DFT results

Ti$_{3}$Sn in Pm-3m, +0.8% equibiaxial strain in (001) by DFT-HSE06 (remark: doubtful: the average over energy may be far from the value at the Fermi level itself, and can even change the other way) → near-Fermi-level density of states (DOS, window half-width ≈ 0.2 eV) 0.827 states/eV per atom
L12 FePd$_{3}$ in Pm-3m, ε_[110] = -2.4%, uniaxial by DFT-PBEsol → total magnetic moment per atom 1.08 μB per atom; vs lab value: unstrained FePd3 (Cu3Au type, Pm-3m): saturation moment per atom = 1.09 μB (0 K, ordered state)
GeSi5 in P-3m1, +2% uniaxial strain along [0001] by Tersoff (force field) (remark: without LO-TO splitting) → highest optical phonon frequency at Γ 522 cm⁻¹
AgCuHgGeTe$_{4}$ in P1 by PET-OMat-S (machine-learned potential) → G$_{Hill}$ 10.79 GPa, Hill Young's modulus E$_{H}$ 29.65 GPa, maximum zone-centre vibrational frequency of the computational cell 200.8 cm⁻¹, relative energy vs. I-4 ordering 27.03 meV/atom, Hill-averaged Poisson ratio 0.373, polycrystalline longitudinal sound velocity 2.916 km/s
TiMo$_{2}$Se$_{6}$ in P3m1, under +3.6% shear between [1-100] and [11-20] by rev-vdW-DF2 → strain energy 4.404 meV/atom, shearing stress (τ) 1.921 GPa
ZrTiTe$_{4}$ in P2/m, -2.4% equibiaxial strain in (100) by HSE06+D3(BJ) → calculated band gap 0.00 eV
Ti$_{5}$Ni$_{3}$Pd$_{3}$Al in Imm2, P = 6 GPa by DFT-r2SCAN → lattice parameter along the a axis 4.082 Å, lattice constant b 12.00 Å, cell parameter along the c axis 6.739 Å, mass density 7.662 g/cm³, mean nearest-neighbour (NN) spacing 2.554 Å, min. Al–1NN distance 2.496 Å
HfTaGe in P4/nmm by DFT-r2SCAN → enthalpy of formation -0.62 eV per atom
IrCo$_{5}$ in P-62m by PBEsol+DMFT → largest lasting magnetic moment of any d shell in the paramagnetic regime 0.720 μB, largest unscreened (instantaneous) d-shell local moment 1.627 μB, quasiparticle mass enhancement 1/Z 1.962
chalcopyrite CuGaS$_{2}$ in I-42d, -3% [110] uniaxial strain, lateral dimensions fixed by MS1 → calculated minimum direct band gap 1.306 eV; vs lab value: unstrained CuGaS2 (chalcopyrite, I-42d): band gap = 2.53 eV (298 K, direct)
Sn$_{2}$ZrO$_{4}$ in P4$_{2}$/mbc by DFT-PBEsol → ε(0) 18.5
PtPd$_{3}$Fe$_{4}$ in I4/mmm, ferromagnetic (001) sheets with alternating magnetization by rMS-RPBEl → near-Fermi-level density of states (DOS, window half-width ≈ 0.4 eV) 0.752 states/eV per atom, highest spin moment of any atom 3.128 μB
Sr$_{4}$CaZn in P4/mmm by DFT-PBEsol → average volume per atom 41.6 Å^3/atom
MgZrRuRh in P4/nmm by AM05 (remark: doubtful: it includes the strain energy of another functional's geometry) → relative energy vs. F-43m ordering 3.852 meV/atom
YGe$_{3}$ in Cmcm, +1% equibiaxial strain in (100) by DFT-PBEsol → near-Fermi-level density of states (DOS, window half-width ≈ 0.2 eV) 0.318 states/eV per atom, strain energy 1.892 meV/atom, mean in-plane stress σ$_{∥}$ (positive = tensile) 1.503 GPa
Ru$_{2}$Co$_{3}$Si$_{10}$ in R-3m by MACE-MPA-0 (machine-learned potential) → enthalpy of formation -0.39 eV per atom